| Formula | Space group | Case | Functional | Remark | Result |
|---|---|---|---|---|---|
| TaTlS$_{3}$ | Pnma | uniaxially strained by +2.25% along [100], zero transverse strain | r2SCAN | - | E$_{strain}$ 1.213 meV/atom; uniaxial tensile stress (negative in compression) 0.794 GPa |
| Li2PbNAs | P4/mmm | -1% biaxial strain in the (001) plane | MACE-MPA-0 (machine-learned potential) | - | E$_{strain}$ 1.640 meV/atom; average in-plane stress (tensile positive) -1.649 GPa |
| SrBaO$_{2}$ | R-3m | applied [0001]–[11-20] shear of +0.75% | LDA | - | E$_{strain}$ 0.185 meV/atom; shear stress σ$_{s}$ 0.438 GPa |
| AgAu2Sn | Pmm2 | +3.6% uniaxial strain along [010], other dimensions held | PBEsol | doubtful: the k-mesh, or the interpolation on it, may be too coarse | E$_{strain}$ 9.838 meV/atom; uniaxial tensile stress (negative in compression) 4.253 GPa |
| α-quartz silica | P3$_{2}$21 | (0001) biaxial strain, ε = -1% | Tersoff (force field) | - | E$_{strain}$ 0.901 meV/atom; average in-plane stress (tensile positive) -1.062 GPa |
| indium bismuthide | F-43m | ε$_{biax}$ = -2.4% in the (110) plane, all other strains zero | PET-OMat-S (machine-learned potential) | - | E$_{strain}$ 10.19 meV/atom; average in-plane stress (tensile positive) -1.819 GPa |
| HZO | Pmmn | ε$_{biax}$ = +2% in the (001) plane, all other strains zero | PET-OMAD-S+D3(BJ) (machine-learned potential) | - | E$_{strain}$ 15.45 meV/atom; average in-plane stress (tensile positive) 11.10 GPa |
| SnCsClI$_{2}$ | Pmmm | (001) biaxial strain, ε = -0.5% | SevenNet-0 (machine-learned potential) | - | E$_{strain}$ 0.183 meV/atom; average in-plane stress (tensile positive) -0.135 GPa |
| InGaAl2AsP2Sb | Pm | +2.25% shear strain between [001] and [010] | PBEsol | - | E$_{strain}$ 1.069 meV/atom; shear stress σ$_{s}$ 0.628 GPa |
| Fe$_{3}$Mn | P4/mmm | (110) biaxial strain, ε = -1% | MEAM (force field) | - | E$_{strain}$ 1.575 meV/atom; average in-plane stress (tensile positive) -2.095 GPa |
| α2-GaTi$_{3}$ | - | (0001) biaxial strain, ε = -1.5% | r2SCAN | - | E$_{strain}$ 6.264 meV/atom; average in-plane stress (tensile positive) -4.240 GPa |
| NiPt$_{5}$Co$_{2}$Si$_{8}$ | Cm | uniaxially strained by +2% along [100], zero transverse strain | MACE-MPA-0 (machine-learned potential) | - | E$_{strain}$ 4.566 meV/atom; uniaxial tensile stress (negative in compression) 5.112 GPa |